Calculated properties

crystal  space group  case  functional  remark  result
Hf₂Si₂O₅N₂ glass  -  one H2 molecule, at one cell's lowest site, centred 2.18 Å from the nearest atom of the undisturbed glass, closest contact H to Hf 2.20 Å, at rest  r2SCAN+rVV10  a learned potential made the glass  highest harmonic vibrational wavenumber of the guest in the rigid glass 4090 cm^-1; guest harm. vib. freq. (2nd highest, glass fixed) 1070 cm^-1; 3rd largest harmonic wavenumber of the guest species with the host immobilized 850 cm^-1; harmonic vibrational frequency of the guest's 4th highest mode with the glass atoms frozen 480 cm^-1; harmonic vibrational frequency of the guest's 5th highest mode with the glass atoms frozen 340 cm^-1; harmonic vibrational frequency of the guest's 6th highest mode with the glass atoms frozen 220 cm^-1
a single Pd adatom on monolayer 1T-SnS2  -  -  r2SCAN+rVV10  this method missed its lab check on barriers  lowest hopping diffusion barrier 0.946 eV
α-cristobalite SiO₂(101) slab bearing 4.9 single silanols (≡Si-OH) per square nanometer of surface  -  band of the O-H stretch of hydrogen-bonded OH bonded to Si (one mode per cell) at the reacting site before the step O-Ru(C5H5)* + HCOOH → O-Ru(O2CH)* + CpH (earlier: RuCp2 binds at O-H and loses Cp as CpH), 1.6 nm² cell  r2SCAN+rVV10  not checked against measurements  IIR per cell (E ⊥ surface) 19 km/mol
HfO₂:Y (monoclinic P21/c, Y = 6.25% of cations, compensating V_O = 1.56% of O sites, adjacent cation planes ⊥ polar-phase b filled sequentially with Y)  -  stress-free, Hf30Y2O63 cell  r2SCAN+rVV10  -  mean Z* of Y 3.90 e; mean Z* of Hf 5.10 e; mean Z* of O -2.55 e
Ru(0001), with a quarter layer of O in hcp hollows (2×2)  -  surface Ru atom (bonded to O and 9 Ru, and to 2 C and Co of the adsorbate; 1.0 Å below the adsorbate-free surface's top heavy atom; one of 3 alike) beside intact adsorbed Co(CO)3(NO), coverage 0.99 per nm²  r2SCAN on r2SCAN+rVV10 geometries  -  net Bader charge of the ruthenium atom in the ground state 0.37 e; QTAIM charge of Ru in the presence of the core hole, including the hole's charge 0.04 e
thermal atomic layer deposition of W on W(110) from WOCl₄ and H₂O, with WOCl₄ dosed first  -  doses: 10 Pa for 2 s then 100 Pa for 10 s, with 5 s purges  a mean-field microkinetic model on RPBE//rev-vdW-DF2 (worse than guessing on published processes)  this model missed its lab check; saturation is unsure, as dense layers rebuild the surface; no growth of W, with solid W17O47 favoured; that may be false, as this functional puts deposition too far uphill  net growth per cycle (GPC) of W at 400 °C 0.00 atoms/nm²
decomposition of adsorbed MoF₅ to adsorbed MoF₄ and adsorbed F on silicon-terminated tetragonal MoSi₂(112) with 14.5 preadsorbed fluorine atoms per square nanometer  -  1.24 nm² cell  harmonic transition-state theory on rev-vdW-DF2  this method missed its lab check on clean surfaces' barriers; the layer has a lower arrangement that the search missed; the surface itself rearranges; counts from the reactant's rearranged layer; the top may be too high, as its layer is in a higher form than the reactant's; may include a further rebuilding of the surface; may be too fast, as any rise to the separated fragments isn't counted  log10 of the reactive sticking coefficient at 300 °C, neglecting site blocking by the layer -15.2
Ir(MeCp)(cod) adsorbed on Ir(211) precovered with 7.7 NH per nm²  -  1.82 nm² cell, cod: 1,5-cyclooctadiene  rev-vdW-DF2  -  net QTAIM charge on the adsorbate -0.03 e; ΔWF on adsorption 0.06 eV; maximum harmonic vibrational wavenumber of the adsorbate 3136 cm^-1
the aqueous cleavage of the Si-N bond of Si(OH)3-NHSiH3 (a cluster model of silicon nitride) by H3PO4  -  6 further explicit waters, etchant at 1 mol/L, associative path  LC-ωPBE-D3(BJ)/SMD//B3LYP-D4  this method missed its lab check  relative Gibbs energy of the pre-reactive complex (25 °C, separated reactants as zero) 17.1 kJ mol⁻¹; activation free energy from the separated reactants to the first transition state (Si–O bond formation) at 25 °C 38.1 kJ mol⁻¹; G_rel of the intermediate (adduct, 25 °C, separated reactants as reference) 2.4 kJ mol⁻¹; G(TS2) − G(separated reactants) for the Si–N bond-breaking step at 25 °C 33.6 kJ mol⁻¹; ΔG of the product complex vs. separated reactants (25 °C) -26.1 kJ mol⁻¹
one Pd atom filling a monovacancy 2.2 Å beneath the Ti(0001) surface  -  -  rev-vdW-DF2  magnetic, but relaxed without spin  signed vertical distance of Pd above the clean slab's top atoms -2.38 Å; Pd displacement from the ideal lattice site 0.24 Å; minimum Pd–Ti interatomic distance 2.66 Å; AIM atomic charge q_Pd -1.84 e; Δr_max (host atoms) 0.32 Å
HfSiO4  I41/amd  Sc on Hf's site, charge 0, spin 1/2, about C1 symmetry, nucleus: O with 1 Si at 1.63 Å, 1 Sc at 2.17 Å and 1 Hf at 2.20 Å, 2.62 Å from the atom with the most spin  r2SCAN on HSE06 geometries  a lower, rearranged state exists  spin density integrated over the atom's Voronoi cell 0.019 electrons
RuSi (ruthenium monosilicide)  Pm3̄m  in shear on (110) along [1-11], other stresses relaxed  r2SCAN  -  strain normal to the shear plane at 1.4% shear strain 0.0 %; strain normal to the shear plane at 3.5% shear strain 0.1 %; strain normal to the shear plane at 7% shear strain 0.5 %; strain normal to the shear plane at 10.5% shear strain 1.2 %
AlN (aluminium nitride)  -  substitutional calcium impurity at the aluminum site adjacent to a substitutional calcium impurity at the aluminum site, charge -1, spin 1/2, about Cs symmetry, nucleus: Al with 4 N at 1.87 to 1.90 Å, 4.5 Å from the atom with the most spin, mean of 2 alike  HSE06  the isotropic part lacks core polarization  smallest-magnitude principal value of the ²⁷Al hyperfine tensor 1.70 MHz; intermediate-magnitude principal value of the ²⁷Al hyperfine tensor 1.75 MHz; aluminum-27 A-tensor principal value with the largest magnitude 5.59 MHz
a single Zn adatom on Ag(100)  -  -  transition-state theory on RPBE with r2SCAN+rVV10's prefactor  the same calculation in r2SCAN+rVV10 missed its lab check on barriers  Γ_hop per path in the easiest direction at 25 °C 9e+08 s⁻¹; Γ_hop per path in the easiest direction at 100 °C 5e+09 s⁻¹; Γ_hop per path in the easiest direction at 250 °C 3.5e+10 s⁻¹; Γ_hop per path in the easiest direction at 400 °C 1e+11 s⁻¹
InP (indium monophosphide)  -  substitutional beryllium impurity at the indium site adjacent to phosphorus on the indium site, charge -1  r2SCAN  -  net Bader charge of one phosphorus atom located 1.1 Å from the centre of the defect -0.80 e; net Bader charge of one phosphorus atom located 2.0 Å from the centre of the defect 0.13 e; P Bader charge (mean of 2 atoms, 3.0 Å from defect centre) -1.03 e; P Bader charge (mean of 2 atoms, 3.1 Å from defect centre) -0.61 e; In Bader charge (mean of 2 atoms, 3.4 Å from defect centre) 0.81 e; In Bader charge (mean of 2 atoms, 3.5 Å from defect centre) 0.81 e
GaN (gallium mononitride)  -  substitutional sodium impurity at the gallium site, charge -1, Cs but nearly C3v symmetry, local vibrational mode: the 5th highest of 8, in a phonon gap  r2SCAN  its lab check passed, but had no case like this; a nearby empty level may soften the modes too much  harmonic vibrational frequency 508 cm^-1
cleavage of the Si–N bond of the silicon nitride cluster model Si(NH₂)₂(OH)-NHSiH₃ by H₃PO₄ in aqueous solution  -  2 further explicit waters, etchant at 1 mol/L, associative path  LC-ωPBE-D3(BJ)/SMD//B3LYP-D4  this method missed its lab check  relative Gibbs energy of the pre-reactive complex (25 °C, separated reactants as zero) -28.1 kJ mol⁻¹; G_rel of the Si–O bond-forming, H-transfer transition state TS1 (25 °C, zero at separated reactants) 0.9 kJ mol⁻¹; Gibbs free energy at 25 °C of adduct intermediate Int1 referenced to the infinitely separated reactants -71.1 kJ mol⁻¹; G(TS2) − ΣG(isolated reactants) for the Si–O bond-forming step at 25 °C -34.3 kJ mol⁻¹; Gibbs free energy of the second intermediate (adduct) relative to the separated reactants at 25 °C -51.2 kJ mol⁻¹; Gibbs free energy of TS3 (2 H transfers) relative to the separated reactants at 25 °C -32.9 kJ mol⁻¹
CH2CHCCH adsorbed on Al-terminated Ni2Al3(10-11)  -  -  rev-vdW-DF2  this method missed its lab check on binding energies  ΔG_ads (harmonic approximation, 200 °C, 10 Pa) -2.18 eV; ΔG_ads (harmonic approximation, 300 °C, 10 Pa) -1.87 eV; ΔG_ads (harmonic approximation, 400 °C, 10 Pa) -1.57 eV
amorphous In-Ga oxide (In:Ga = 2:1)  -  O atom (bonded to 1 In and 2 Ga; 3.24 Å from the defect) at an O vacancy (charge +2; the missing O was bonded to 3 In; nearest metals In at 2.3 Å, In at 2.6 Å, Ga at 2.9 Å, In at 3.3 Å and Ga at 3.4 Å)  HSE06 on r2SCAN geometries  such values missed their lab check; a learned potential made the glass  ¹⁷O C_Q 6.03 MHz
slab model of the monoclinic ZrO₂ (1̄11) surface (P21/c, free-standing, 6 cation layers)  -  2×1 cell, bare, doped with 2 Y for Zr and 1 O vacancy per 89 Å² cell, dopants in the second cation layer  one-shot HSE06 on r2SCAN+rVV10 orbitals and geometries  the same calculation in r2SCAN+rVV10 missed its lab check; includes a move of the O vacancy to the surface  energy change on moving Y from the middle of the film to this layer (negative if favorable) -0.288 eV per Y
otherwise bare NiSi(010) slab (Pnma, with b the smallest lattice parameter) carrying 14.2 O adatoms per nm²  -  removal of one surface atom as Ni(g), 1.13 nm² cell  RPBE//r2SCAN+rVV10  not checked against measurements; a rebuilt layer, which a real surface needn't reach; an upper bound; the starting surface has a lower form  E_removal (easiest site found, any ligands from the surface) 4.79 eV
amorphous In-Ga-Zn-O (In:Ga:Zn = 1:1:2)  -  Ga atom (with a share of the trapped electrons; neighbours O at 1.85 and 1.86 Å; nearest metal In at 2.76 Å; 2.73 Å from the defect) at an O vacancy (charge 0; the missing O was bonded to 1 In and 2 Zn; nearest metals Zn at 1.9 Å, Zn at 2.0 Å, Ga at 2.7 Å, In at 2.7 Å and Zn at 3.5 Å)  LAK on r2SCAN geometries  such values missed their lab check; a learned potential made the glass  gallium-71 quadrupolar coupling C_Q 54.3 MHz; quadrupolar asymmetry 0.44
hexagonal lanthanum sesquioxide  -  substitutional chromium impurity at the lanthanum site, net spin 0 μB at charge +3 and 1 μB at charge +2  r2SCAN  the host also self-traps holes; such barriers missed their lab check, and real ones can be far lower  classical hole capture barrier at charge +2 from the configuration coordinate diagram 0.01 eV; Marcus barrier height for hole trapping at the defect with charge +2 0.02 eV
the aqueous equilibrium [Fe(H2O)6]³⁺ + C6H18N4 ⇌ [Fe(C6H19N4)(OH)(H2O)2]³⁺ + 3 H2O  -  ligand, in any protonation state: triethylenetetramine  ωB97M-V/SMD//B3LYP-D4 with no outer waters  this method missed its lab check; the method's mean absolute error on like measurements is 9.3 log units  log10 of the association constant at 25 °C 35.6; ΔrG° at 25 °C -203.0 kJ mol⁻¹